First-principles data

With LAK on r2SCAN geometries, we obtain for a Ga atom (bonded to 4 O; 3.87 Å from the defect) at interstitial H (charge +1; as a hydroxyl; nearest metals Zn at 2.3 Å, Zn at 2.4 Å, Zn at 2.5 Å, In at 2.5 Å and In at 2.7 Å) in non-crystalline InGaZnO$_{4}$ (remark: such values missed their lab check; a learned potential made the glass) a ⁷¹Ga C_Q of 20.3 MHz.